First-principles data

At the r²SCAN+rVV10 level, (cyclopentadienyl)tris(dimethylamido)hafnium adsorbed on a full inhibitor layer of benzotriazole (bound by benzotriazole + OH* → C6H4N3* + H2O; 2.1 per nm²) on a-SiO₂ (4.1 OH/nm²) (1.45 nm² of surface per supercell) (remark: not checked against measurements; one patch of a glass that a learned potential made; the slab has a lower form) shows a molecular adsorption energy (negative if bound) of -0.98 eV.